First-principles data

Q: What does DFT-PBEsol give for Si4C (space group I41/amd)?
A: The density of states within about 0.4 eV of the Fermi level is 0.139 states/eV per atom.

Q: What does optB88-vdW give for the (11-20) surface of TaTi2C3 (space group P-3m1) (9.2 Å film)?
A: The work function is 4.1 eV.